{"formula": "InSi5", "sg": "P4/mmm", "xc": "BEEF-vdW", "formation energy [eV per atom]": 0.50}
{"formula": "B19 MoRh", "xc": "r2SCAN meta-GGA", "lattice constant a [Å]": 4.402, "lattice constant b [Å]": 2.734, "lattice constant c [Å]": 4.812, "density [g/cm³]": 11.40, "mean distance to the nearest neighbour [Å]": 2.696, "shortest distance from Mo to its first shell of neighbours [Å]": 2.696}